Simulation summary

Crystal & Case & Theory & Remark & O 1s binding energy shift in the initial-state approximation, relative to the O mean in the pristine film [eV] & Initial-state oxygen 1s core-electron binding energy minus that of the same atom without the defect [eV] \\
\hline
low-density a-InGaZnO4 (ρ = 5.53 g/cm³) & O atom (bonded to 1 In, 1 Ga and 2 Zn; 3.21 Å from the defect) at an O vacancy holding one H (charge +1; as H on metal; the missing O was bonded to 3 Ga and 1 Zn; nearest metals Ga at 2.1 Å, Zn at 2.2 Å, Ga at 2.4 Å, Ga at 2.5 Å and Ga at 3.1 Å) & r²SCAN & not checked against measurements; a learned potential made the glass; the structure isn't a minimum in HSE06; without the cell's charged background, about 0.2 eV higher per unit of positive charge; with the core hole its sign may differ & 0.74 & 0.23 \\